First-principles data

Q: What does PBE give for B2 ruthenium aluminide?
A: The B0 is 204 GPa.
When RuAl (Pm-3m) is measured, the bulk modulus is 208 GPa.

Q: What does HSE06@PBE give for a (10-10) slab of KAlMo2O8 (potassium aluminum molybdate) (P-3m1) (thickness t = 4.9 Å)?
A: The calculated electronic band gap is 1.96 eV.

Q: What does r2SCAN+D3(BJ) give for P substituting for S (next to 3 Mo) in TiMoS2Te2 (P3m1) (1 in 8)?
A: The substitution energy is 1.37 eV.

Q: What does PBEsol give for a (0 0 1) slab of PbSO3 (lead(II) sulfite) (Pnma) (thickness t = 6.8 Å)?
A: The specific surface energy is 0.22 J/m^2.

Task: estimate the PBE result for Fe_Ga in AlGaNAs (R3m) (1 of 7 replaced) (remark: doubtful).
Answer: substitution energy -0.92 eV

Task: estimate the MACE-MPA-0 (machine-learned potential) result for N_O in Ti2BaAs2O (P4/mmm) (1 of 4 replaced).
Answer: substitution energy 2.37 eV

Q: What does RPBE+D3 give for the (110) surface of CuAl (P4/mmm) (6.2 Å film) (remark: doubtful: it includes the strain energy of another functional's geometry)?
A: The specific surface energy is 1.63 J/m^2.

Task: estimate the PBE result for a neutral Se-on-Sb antisite (next to 3 S and 3 Se) in a sheet of Sb2SSeTe (35-atom cell) (remark: doubtful).
Answer: ionisation energy 5.32 eV

Q: What does HSE06@PBE give for a (11-20) slab of Al3As2Sb (P3m1) (thickness t = 8.3 Å)?
A: The calculated electronic band gap is 1.46 eV.

Q: What does WC give for alpha-silicon nitride (remark: doubtful: it includes the strain energy of another functional's geometry)?
A: The E_form is -1.37 eV atom⁻¹.
In the lab, it shows a formation enthalpy of -828.9 kJ/mol, or -1.227 eV/atom (α).

Q: What does BLYP give for the (110) surface of bcc Fe (Im-3m) (8.0 Å film)?
A: The E_vac − EF is 4.11 eV.
Experiment gives the (110) surface of Fe (Im-3m) a work function of 5.05 eV (bcc, single crystal, (110) face).

Q: What does rev-vdW-DF2 give for Si_As in BAs (boron arsenide) (P63/mmc) (1 of 24 replaced)?
A: The substitution energy is 0.54 eV.